Simulation summary

NaCl-type scandium monoselenide by isotropic Eliashberg theory in r2SCAN -> isotropic Eliashberg Tc 10.1 K